Simulation summary

1. Sr4GeSeI2 (P2/m): r2SCAN+D3(BJ) onset of strong absorption (10 per μm) 1.539 eV, reflectance at 589 nm 24.14 %, refractive index at 589 nm 2.677, extinction coefficient at 589 nm 0.772, refractive index at 193 nm 2.116, extinction coefficient at 193 nm 1.195
2. NbCuS3 (R-3): evGW0@r2SCAN onset of strong absorption (10 per μm) 0.830 eV, reflectance at 589 nm 49.95 %, refractive index at 589 nm 2.899, extinction coefficient at 589 nm 2.823, refractive index at 193 nm 1.775, extinction coefficient at 193 nm 1.572
3. CdZnSSe (P63mc): HSE06 hybrid DFT onset of strong absorption (10 per μm) 3.786 eV, reflectance at 589 nm 17.77 %, refractive index at 589 nm 2.458, extinction coefficient at 589 nm 0.003, refractive index at 193 nm 2.603, extinction coefficient at 193 nm 1.204
4. B7N2P5 (I-4m2): r2SCAN meta-GGA onset of strong absorption (10 per μm) 3.908 eV, reflectance at 589 nm 25.16 %, refractive index at 589 nm 3.010, refractive index at 193 nm 4.355, extinction coefficient at 193 nm 1.975
5. PbCaK2Br6 (Fm-3m): DSH onset of strong absorption (10 per μm) 6.083 eV, reflectance at 589 nm 7.040 %, refractive index at 589 nm 1.722, extinction coefficient at 589 nm 0.000, refractive index at 193 nm 2.667, extinction coefficient at 193 nm 0.425
6. SiBr4 (silicon tetrabromide) (I-43m): MGGAC onset of strong absorption (10 per μm) 6.569 eV, reflectance at 589 nm 5.275 %, refractive index at 589 nm 1.596, extinction coefficient at 589 nm 0.000, refractive index at 193 nm 2.047, extinction coefficient at 193 nm 0.047
7. Sr5Ge3O8 (I4mm): DFT (PBEsol) onset of strong absorption (10 per μm) 2.001 eV, reflectance at 589 nm 28.71 %, refractive index at 589 nm 3.146, extinction coefficient at 589 nm 0.679, refractive index at 193 nm 2.119, extinction coefficient at 193 nm 1.027
8. Ba3As2S8 (P-3m1): DD-r2SCANH onset of strong absorption (10 per μm) 4.327 eV, reflectance at 589 nm 15.25 %, refractive index at 589 nm 2.282, extinction coefficient at 589 nm 0.000, refractive index at 193 nm 2.909, extinction coefficient at 193 nm 1.018
9. ZnPbMg2Te4 (Pm): TPSSh onset of strong absorption (10 per μm) 2.478 eV, reflectance at 589 nm 28.13 %, refractive index at 589 nm 3.258, extinction coefficient at 589 nm 0.024, refractive index at 193 nm 1.699, extinction coefficient at 193 nm 2.160
10. CdI3 (C2), +1.6% biaxial strain in the (100) plane: r2SCAN meta-GGA onset of strong absorption (10 per μm) 2.533 eV, reflectance at 589 nm 19.83 %, refractive index at 589 nm 2.606, extinction coefficient at 589 nm 0.002, refractive index at 193 nm 2.064, extinction coefficient at 193 nm 0.839
11. rock-salt quicklime: r2SCAN+rVV10 onset of strong absorption (10 per μm) 4.737 eV, reflectance at 589 nm 10.01 %, refractive index at 589 nm 1.925, extinction coefficient at 589 nm 0.000, refractive index at 193 nm 2.237, extinction coefficient at 193 nm 0.582; vs experiment: refractive index 1.84 (lime, cubic, at 589 nm)
12. Bi2CaGeO6 (R3), keeping the CaBi2NbO6 lattice: r2SCAN meta-GGA onset of strong absorption (10 per μm) 3.397 eV, reflectance at 589 nm 18.22 %, refractive index at 589 nm 2.490, extinction coefficient at 589 nm 0.000, refractive index at 193 nm 2.029, extinction coefficient at 193 nm 1.764
13. Al6PAs5 (R3), keeping the Ga6PAs5 lattice: r2SCAN meta-GGA onset of strong absorption (10 per μm) 3.363 eV, reflectance at 589 nm 26.99 %, refractive index at 589 nm 3.163, extinction coefficient at 589 nm 0.000, refractive index at 193 nm 1.500, extinction coefficient at 193 nm 2.895
14. TaTlF8 (Amm2): evGW0@r2SCAN onset of strong absorption (10 per μm) 6.605 eV, reflectance at 589 nm 5.004 %, refractive index at 589 nm 1.576, extinction coefficient at 589 nm 0.000, refractive index at 193 nm 1.804, extinction coefficient at 193 nm 0.133
15. thortveitite-type magnesium pyroarsenate (C2/m): DFT (PBEsol) onset of strong absorption (10 per μm) 4.490 eV, reflectance at 589 nm 9.777 %, refractive index at 589 nm 1.910, extinction coefficient at 589 nm 0.000, refractive index at 193 nm 1.936, extinction coefficient at 193 nm 0.431
16. AgLi2F3 (P-3m1), P = 4.5 GPa: DFT (PBEsol) onset of strong absorption (10 per μm) 3.768 eV, reflectance at 589 nm 9.797 %, refractive index at 589 nm 1.911, extinction coefficient at 589 nm 0.000, refractive index at 193 nm 1.303, extinction coefficient at 193 nm 0.655
17. Au2HgSiSSe3 (Cm): r2SCAN-L onset of strong absorption (10 per μm) 1.940 eV, reflectance at 589 nm 35.69 %, refractive index at 589 nm 3.776, extinction coefficient at 589 nm 0.822, refractive index at 193 nm 1.769, extinction coefficient at 193 nm 1.720
18. hexagonal diamond Si (P63/mmc): DFT (PBEsol) onset of strong absorption (10 per μm) 2.361 eV, reflectance at 589 nm 42.64 %, refractive index at 589 nm 4.756, extinction coefficient at 589 nm 0.177, refractive index at 193 nm 0.797, extinction coefficient at 193 nm 2.695; vs experiment: Si (Fd-3m): refractive index 3.42 (at 4000 nm)
19. CuAu-ordered CuInS2 (P-4m2), +1.6% biaxial strain in the (001) plane: rMS-RPBEl onset of strong absorption (10 per μm) 1.622 eV, reflectance at 589 nm 23.77 %, refractive index at 589 nm 2.680, extinction coefficient at 589 nm 0.720, refractive index at 193 nm 1.827, extinction coefficient at 193 nm 1.616; vs experiment: unstrained CuInS2 (chalcopyrite, I-42d): refractive index 2.6
20. 4H-SnS2 (P63mc), at 2 GPa: DD-RSH-CAM onset of strong absorption (10 per μm) 3.182 eV, reflectance at 589 nm 23.23 %, refractive index at 589 nm 2.861, extinction coefficient at 589 nm 0.000, refractive index at 193 nm 3.070, extinction coefficient at 193 nm 1.859; vs experiment: SnS2 (P-3m1) at ambient pressure: refractive index 2.16 (at 589 nm, least principal value)
21. Hg3BeS4 (P-43m), P = 2 GPa: rMGGAC onset of strong absorption (10 per μm) 2.973 eV, reflectance at 589 nm 21.80 %, refractive index at 589 nm 2.731, extinction coefficient at 589 nm 0.221, refractive index at 193 nm 2.279, extinction coefficient at 193 nm 1.448
22. Ta2SnO6 (C2/c): DFT (PBEsol) onset of strong absorption (10 per μm) 2.691 eV, reflectance at 589 nm 22.20 %, refractive index at 589 nm 2.782, extinction coefficient at 589 nm 0.037, refractive index at 193 nm 1.683, extinction coefficient at 193 nm 1.545; vs experiment: refractive index 2.499 (at 589 nm, greatest principal value)
23. Ca3Mg2Cu2As4 (P-3m1): HSE03 onset of strong absorption (10 per μm) 2.360 eV, reflectance at 589 nm 33.76 %, refractive index at 589 nm 3.752, extinction coefficient at 589 nm 0.279, refractive index at 193 nm 1.601, extinction coefficient at 193 nm 2.137
24. stannite copper zinc silicon sulfide (I-42m), (110) in-plane biaxial strain of -0.8%: r2SCAN meta-GGA onset of strong absorption (10 per μm) 3.016 eV, reflectance at 589 nm 23.70 %, refractive index at 589 nm 2.896, extinction coefficient at 589 nm 0.064, refractive index at 193 nm 2.378, extinction coefficient at 193 nm 1.499
25. orthorhombic calcium zirconate, uniaxial strain ε = -1.6% along [010]: r2SCAN meta-GGA onset of strong absorption (10 per μm) 4.949 eV, reflectance at 589 nm 12.79 %, refractive index at 589 nm 2.114, extinction coefficient at 589 nm 0.000, refractive index at 193 nm 2.554, extinction coefficient at 193 nm 1.247; vs experiment: unstrained CaZrO3 (orthorhombic perovskite, Pnma): refractive index 2.06 (at 589 nm, greatest principal value)
26. CdHg2S3 (Cc): HSE06 hybrid DFT onset of strong absorption (10 per μm) 2.395 eV, reflectance at 589 nm 21.78 %, refractive index at 589 nm 2.692, extinction coefficient at 589 nm 0.368, refractive index at 193 nm 2.622, extinction coefficient at 193 nm 1.034
27. ordered Zn0.5Cd0.5S0.25Se0.5Te0.25 (Amm2): B1WC onset of strong absorption (10 per μm) 3.225 eV, reflectance at 589 nm 20.48 %, refractive index at 589 nm 2.644, extinction coefficient at 589 nm 0.147, refractive index at 193 nm 2.061, extinction coefficient at 193 nm 2.148
28. Ag2CaS2 (P-3m1): TASK onset of strong absorption (10 per μm) 3.907 eV, reflectance at 589 nm 19.20 %, refractive index at 589 nm 2.557, extinction coefficient at 589 nm 0.084, refractive index at 193 nm 2.380, extinction coefficient at 193 nm 1.425
29. Al2SeSCl2 (Pm), uniaxial strain ε = +1.2% along [010]: r2SCAN+D4 onset of strong absorption (10 per μm) 4.936 eV, reflectance at 589 nm 12.07 %, refractive index at 589 nm 2.065, extinction coefficient at 589 nm 0.000, refractive index at 193 nm 2.645, extinction coefficient at 193 nm 1.629
30. BiMgRbCl6 (P312), P = 4.5 GPa: AK13 onset of strong absorption (10 per μm) 4.999 eV, reflectance at 589 nm 8.349 %, refractive index at 589 nm 1.813, extinction coefficient at 589 nm 0.000, refractive index at 193 nm 2.123, extinction coefficient at 193 nm 1.457
31. NbLaSrBaO6 (Cm): r2SCAN meta-GGA onset of strong absorption (10 per μm) 4.425 eV, reflectance at 589 nm 13.98 %, refractive index at 589 nm 2.194, extinction coefficient at 589 nm 0.000, refractive index at 193 nm 2.477, extinction coefficient at 193 nm 0.782
32. La3O4At (P4/mmm): r2SCAN meta-GGA onset of strong absorption (10 per μm) 4.425 eV, reflectance at 589 nm 14.76 %, refractive index at 589 nm 2.248, extinction coefficient at 589 nm 0.000, refractive index at 193 nm 2.194, extinction coefficient at 193 nm 1.581